Calculated properties

[r²SCAN] MnPtTe2 (Pmma): net magnetization = 0.91 μB per atom